Computed values

* dication [Cu(C₂H₃N₃)₂(H₂O)₃]²⁺ in water, square pyramidal, doublet, ligand bound by 2 ring N, protonated at ring N ×2; ligand, in any protonation state: 1,2,4-triazole: B3LYP-D4/C-PCM with no outer waters shortest bond length from Cu to the ligand's ring N 1.975 Å, longest bond length from Cu to the ligand's ring N 1.983 Å, shortest bond length from Cu to water 2.052 Å, longest bond length from Cu to water 2.261 Å